Simulation summary

compound; symmetry; method; volume per atom [Å³ per atom]
SnGe2; C2/m; r2SCAN; 26.7
SnSi7; Cmm2; PBEsol; 22.8